monoclinic AuRuLa4 [C2/c, No. 15] was studied in HSE06, where its DOS near EF (about ±0.4 eV) equals 0.811 states/eV per atom. Iron-site copper (CuFe) (site 3 of 4) in monoclinic Fe8NbMg3 [Cm, No. 8] (1 of 24 replaced) was studied in r²SCAN+rVV10, where its DOS near EF (about ±0.4 eV) equals 0.678 states/eV per atom, its spin polarisation of the electronic states near the Fermi level equals -35.09 %, its total spin magnetic moment of the cell equals 50.82 μB and its largest on-site spin moment equals 2.714 μB. Within optPBE-vdW, a neutral lanthanum monovacancy (VLa) (next to 2 Pt, 1 Rh and 3 Te) in monoclinic PtRhLa4Te2 [P2/m, No. 10] (32 atoms/cell) is found to have a DOS near EF (about ±0.4 eV) of 0.625 states/eV per atom. Ba2FeNbO6 [P4/mmm] was studied in optB88-vdW (remark: not the ground state), where its DOS near EF (about ±0.4 eV) equals 0.227 states/eV per atom, its spin polarisation of the electronic states near the Fermi level equals -38.59 % and its largest on-site spin moment equals 3.458 μB. tetragonal GaCa4Sb [P4/mmm, No. 123] was studied in SG4, where its DOS near EF (about ±0.4 eV) equals 0.491 states/eV per atom. Within SG4, cubic Al7Ta [Fm-3m, No. 225] is found to have a DOS near EF (about ±0.4 eV) of 0.611 states/eV per atom. monoclinic Y4CNSe2 [P2/m, No. 10] was studied in LDA, where its DOS near EF (about ±0.4 eV) equals 0.251 states/eV per atom. Cd substituting for Ag (site 1 of 2) in TiAg3Zn12 [P4/mmm] (1 in 6) was studied in r²SCAN, where its DOS near EF (about ±0.4 eV) equals 0.296 states/eV per atom. Within HSE06, orthorhombic AuPt2Ni2Sc [Imm2, No. 44] is found to have a DOS near EF (about ±0.4 eV) of 0.465 states/eV per atom. Within HSE06, tetragonal Cu4Ca2GeAs3 [P-4m2, No. 115] is found to have a DOS near EF (about ±0.4 eV) of 0.222 states/eV per atom. Gallium-site zinc (ZnGa) in tetragonal Ga4PtRh [P4/mmm, No. 123] (1 of 16 replaced) was studied in optB88-vdW, where its DOS near EF (about ±0.4 eV) equals 0.435 states/eV per atom. Within GGA-PBEsol, a neutral Ge vacancy in Ti3GeN2 [P63/mmc] (48-atom cell) is found to have a DOS near EF (about ±0.4 eV) of 0.500 states/eV per atom. Within r²SCAN, aluminum-site tin (SnAl) in orthorhombic AlNb4C2 [Cmcm, No. 63] (1 of 4 replaced) is found to have a DOS near EF (about ±0.4 eV) of 0.420 states/eV per atom. A neutral cobalt monovacancy (VCo) in tetragonal CoRh5Mg2B2 [P4/mbm, No. 127] (40 atoms/cell) was studied in r²SCAN, where its DOS near EF (about ±0.4 eV) equals 0.419 states/eV per atom, its spin polarisation of the electronic states near the Fermi level equals -16.99 %, its total spin magnetic moment of the cell equals 9.376 μB and its largest on-site spin moment equals 2.360 μB. SrMnSi [P4/nmm] was studied in PBEsol+SOC, where its DOS near EF (about ±0.4 eV) equals 0.733 states/eV per atom, its largest on-site spin moment equals 2.255 μB and its magnitude of the largest atomic orbital magnetic moment equals 0.027 μB. hexagonal NbB2 was studied in r²SCAN, where its DOS near EF (about ±0.4 eV) equals 0.335 states/eV per atom.